| Crystal | Case | Functional | Remark | A_iso(⁶⁹Ga) [MHz] | Axial hyperfine coupling constant b of ⁶⁹Ga (with A∥ = a + 2b) [MHz] |
|---|---|---|---|---|---|
| wurtzite GaN | defect pair of As at the N position and Ca at the Ga position (As_N–Ca_Ga), charge 0, spin 1/2, about C3v symmetry, nucleus: Ga with 4 N at 1.92 to 2.02 Å, 5.06 Å from the atom with the most spin, mean of 3 alike | r2SCAN on HSE06 geometries | the isotropic part lacks core polarization; in a test radical the isotropic part was over 25% off the all-electron value | -5.62 | 1.28 |